harmonic transition-state theory on r2SCAN+rVV10//rev-vdW-DF2 run on reaction Ru(EtCp)(dmpd)* → Ru(dmpd)* + (EtCp)* on Ru(10-15) precovered with 5.9 CO per nm², 1.69 nm² cell, dmpd: 2,4-dimethylpentadienyl (remark: the same calculation in rev-vdW-DF2 missed its lab check on clean surfaces' barriers; any barrier to entering the layer is left out; no saddle was found on the path; may be too fast, as any rise to the separated fragments isn't counted) finished: log10 of the reaction probability per collision from the gas (300 °C, if the layer doesn't block it) = 0.0
harmonic transition-state theory on optB88-vdW//rev-vdW-DF2 run on dissociation of adsorbed Rh(CH₂CHCH₂)(CO)₂ into adsorbed Rh(CH₂CCH₂)(CO)₂ and adsorbed H on the Si-terminated (011) surface of MnP-type RhSi (b < a < c setting) precovered with 7.6 I per nm², 1.58 nm² cell (remark: the same calculation in rev-vdW-DF2 missed its lab check on clean surfaces' barriers; may be too fast, as any rise to the separated fragments isn't counted) finished: log10 of the reaction probability per collision from the gas (300 °C, if the layer doesn't block it) = -23.6